Simulation summary

compound	space group	theory	formation enthalpy [eV atom⁻¹]
CeZrGe2O8	I-4m2, tetragonal	r2SCAN	-2.7
Sc3HfZr	C2/m	r2SCAN	0.1